1. tetragonal PbO, sheet, 2L: rev-vdW-DF2 cleaving energy 0.3 J/m^2
2. 3R-WS2 (space group R3m), sheet, 5 layers: PET-OMat-S+D3(BJ) (machine-learned potential) cleaving energy 0.5 J/m^2
3. beta-MgCl2 (space group P-3m1, trigonal), sheet, 1 ML: DFT-LDA cleaving energy 0.2 J/m^2
4. MoSeTe (space group P21/m), sheet, 3 layers: PBE+D3(BJ) cleaving energy 0.6 J/m^2
5. TaSnS4 (space group P2/m), sheet, 1 layer: optB88-vdW cleaving energy 0.4 J/m^2
6. Nb1 S2 Se2 W1 (space group Cm, monoclinic), sheet, 1 ML: PBE+D3(BJ) cleaving energy 0.6 J/m^2
7. Sb2 Sn1 Te4 (space group R-3m, rhombohedral), sheet, 1 ML: rVV10 cleaving energy 0.4 J/m^2
8. In2SeS (space group Pm), sheet, 1 layer: r2SCAN+D3(BJ) cleaving energy 0.2 J/m^2
9. alpha-PtO2 (space group P63mc, hexagonal), sheet, 5L: PBE+D3(BJ) cleaving energy 0.5 J/m^2
10. BiSbS3 (space group Cm), sheet, 2 layers: PBE+D3(BJ) cleaving energy 0.4 J/m^2
11. S2 Se2 Ta1 W1 (space group Pm, monoclinic), sheet, 1 ML: PBE+D3(BJ) cleaving energy 0.6 J/m^2
12. Sn2S3Se (space group Pmc21), sheet, 1 layer: revPBE+D3(BJ) cleaving energy 0.5 J/m^2
13. Se1 Te1 Zr1 (space group P3m1, trigonal), sheet, 4L: PBE+D3(BJ) cleaving energy 0.5 J/m^2
14. Bi2 Sb2 Se1 Te5 (space group Pm, monoclinic), sheet, 1 ML: PET-OMat-S+D3(BJ) (machine-learned potential) cleaving energy 0.4 J/m^2
15. rhombohedral Bi2Te3, sheet, 1 ML: r2SCAN+D3(BJ) cleaving energy 0.3 J/m^2
16. Hf1 S8 Sn2 Zr1 (space group Pm, monoclinic), sheet, 2L: r2SCAN+D3(BJ)-ATM cleaving energy 0.2 J/m^2
17. 1T-TaS2, sheet, 1 ML: rVV10 cleaving energy 0.5 J/m^2
18. Sn3S2Se4 (space group Cm), sheet, 2 layers: PET-OMat-S+D3(BJ) (machine-learned potential) cleaving energy 0.4 J/m^2
19. CdI2-type HfS2, sheet, 2L: vdW-DF-cx cleaving energy 0.4 J/m^2
20. Sb2 Te3 (space group R-3m, rhombohedral), sheet, 1 ML: PET-OMat-S+D3(BJ) (machine-learned potential) cleaving energy 0.4 J/m^2
21. Br1 Y1 (space group P-3m1, trigonal), sheet, 3L: rVV10 cleaving energy 0.3 J/m^2
22. S5 Se1 W3 (space group Cm, monoclinic), sheet, 1 ML: PBE+D3(BJ) cleaving energy 0.6 J/m^2
23. As2 Br2 Hf1 Zr1 (space group P2/m, monoclinic), sheet, 1 ML: PBE+D3(BJ) cleaving energy 0.5 J/m^2
24. Mo1 Se2 Te2 W1 (space group Pmn21, orthorhombic), sheet, 2L: PBE+D3(BJ) cleaving energy 0.6 J/m^2
25. Nb1 Se2 Ta1 Te2 (space group Cm, monoclinic), sheet, 2L: PBE+D3(BJ) cleaving energy 0.6 J/m^2
26. rhombohedral MoS2, sheet, 4L: vdW-DF2 cleaving energy 0.3 J/m^2
27. 1T-TiSe2, sheet, 2L: PBE+D3(BJ) cleaving energy 0.6 J/m^2
28. 3R-MoTe2, sheet, 1 ML: DFT-LDA cleaving energy 0.2 J/m^2
29. As1 I6 Sb1 (space group R3, rhombohedral), sheet, 1 ML: r2SCAN+D3(BJ) cleaving energy 0.2 J/m^2
30. Se1 Te1 W1 (space group P-3m1, trigonal), sheet, 3L: PET-OMat-S+D3(BJ) (machine-learned potential) cleaving energy 0.7 J/m^2
31. Bi3 Sb1 Te6 (space group Pm, monoclinic), sheet, 3L: PET-MAD-S 1.6+D3(BJ) (machine-learned potential) cleaving energy 0.3 J/m^2
32. Cd1 I2 (space group R-3m, rhombohedral), sheet, 2L: PBE+D3(BJ) cleaving energy 0.2 J/m^2